[PBE0-D3(BJ)/SMD//B3LYP-D4] aqueous Si–F bond cleavage in Si(OH)F2-F by H2O with the assistance of HF, 3 further explicit waters, etchant at 1 mol/L, associative path (remark: this method missed its lab check): ΔG(separated reactants → reactant complex) at 25 °C = 22.5 kJ/mol, Gibbs energy change from the separated reactants to the first intermediate (adduct) at 25 °C = 13.5 kJ/mol, G(INT2, adduct) − G(separated reactants) at 25 °C = 11.8 kJ/mol, relative Gibbs energy of transition state 3 (Si-F cleavage and 3 H transfers, separated reactants = 0, 25 °C) = 43.2 kJ/mol, free energy of the product complex with respect to the isolated reactants at 25 °C = 15.1 kJ/mol
[ωB97M-V/SMD//B3LYP-D4] the aqueous cleavage of the Ge-Si bond of Ge(OH)2F-SiH3 (a cluster model of SiGe) by F⁻, 3 further explicit waters, etchant at 1 mol/L, associative path (remark: this method missed its lab check): electronic energy ΔE of the product complex referenced to the free reactants = -93.6 kJ/mol
[rev-vdW-DF2] the reaction (EtCp)* + O* → cyclo[C(CH2CH2)CHCHCHCH]* + OH* on Mo(110): r(C···H) of the scissile bond in the transition structure = 1.60 Å, H-O separation at the saddle point for the nascent bond = 1.12 Å, magnitude of the TS imaginary frequency with the slab atoms held fixed = 702 cm⁻¹, net adsorbate charge at the transition state from Bader analysis = -1.97 e, ZPE correction to the forward barrier = -0.20 eV
[LAK on r2SCAN geometries] amorphous In-Ga-Zn oxide (In:Ga:Zn = 2:1:1), Ga atom (bonded to 4 O; to 5 O without the defect; 2.44 Å from the defect) at an O vacancy (charge 0; the missing O was bonded to 2 In, 1 Ga and 1 Zn; nearest metals Zn at 1.4 Å, In at 2.3 Å, In at 2.4 Å, Ga at 2.4 Å and Zn at 3.5 Å) (remark: such values missed their lab check; a learned potential made the glass; it may ionize in a larger cell): ⁷¹Ga quadrupole coupling C_Q (eQV_zz/h) = 21.5 MHz
[ωB97X-D3(BJ)] gaseous BMe(NMe3), name: methyl(trimethylamine)boron: distance between the central B atom and a coordinating C atom = 1.592 Å, d(B–N) = 1.707 Å, angle subtended at B by C and N = 106 degrees
[r2SCAN+rVV10] amorphous SiBCN with 8% H (modelled as Si28B24N54C8H10), one H2O molecule, at one cell's lowest site, centred 1.9 Å from the nearest atom of the undisturbed glass, closest contact O to B 1.61 Å, at rest (remark: the glass is a bond-switching model; for the intact gas, which may also react with the glass): molecular Bader charge = -0.06 e, greatest distance between bonded atoms of the molecule = 1.003 Å, maximum host-atom displacement = 0.62 Å, glass strain energy = 0.92 eV
[B3LYP-D4/C-PCM] TS1 (Si(OH)3-OSiH3 + H3PO4, Si–O cleavage, SiO2 cluster model, aq.), 3 further explicit waters, etchant at 1 mol/L, associative path; at this point: Si-O forms: d(Si–O) for the bond to the leaving group = 1.667 Å, magnitude of the imaginary frequency ν‡ = 121 cm⁻¹, silicon–oxygen separation along the forming bond = 2.229 Å, ∠(forming bond, bond to LG) = 179 degrees
[DD-r2SCAN] α-Al2O3 (space group R-3c), Ir on Al's site, net spin 2 μB at charge -2 and 1 μB at charge -3 (remark: one charge is never the lowest (negative U); the spin is unsure; one vibration describes it poorly; from an extrapolated curve; such values missed their lab check): electron–phonon coupling strength (Huang–Rhys factor) in charge state -3, from the geometry of charge state -2 = 88
[HSE06+rVV10 on r2SCAN+rVV10 geometries] Mg single atom + 21.8° 5/7 tilt GB (N-N bonds) in free-standing h-BN monolayer (remark: the same calculation in r2SCAN+rVV10 missed its lab check; the highest hop lies on one face, not in the crossing): energy at the penetration transition state, referenced to the free atom = 1.94 eV, energy change from an adatom on the pristine sheet to the transition state for crossing the sheet = 2.10 eV
[a collision-limit estimate on CCSD(T)//PBE0-D3(BJ)] gas-phase reaction In(tBu)3 → In(tBu)2 + tBu (remark: not checked against measurements): log10 of an upper bound on the high-pressure rate constant in s⁻¹ at 200 °C = -2.3, log10 of an upper bound on the high-pressure rate constant in s⁻¹ at 300 °C = 1.7, log10 of an upper bound on the high-pressure rate constant in s⁻¹ at 400 °C = 4.6
[rev-vdW-DF2] adsorbed Sn adatom on a free-standing single puckered layer of SnS (remark: such values missed their lab check): ε(2+/+) − Ev = 0.53 eV, Ec − ε(2+/+) = 0.97 eV, ε(+2/+1) vs. vacuum = -4.26 eV, ε(+/0) − Ev = 0.72 eV, Ec − ε(+/0) = 0.79 eV, ε(+1/0) vs. vacuum = -4.07 eV
[ωB97M-V//ωB97X-D3(BJ)] dissociation of rearranged MnOCl2⁺ into MnCl2⁺ and O in the gas phase (remark: not checked against measurements; unsure, as CCSD(T) disagrees): energy of dissociation at 0 K = 2.66 eV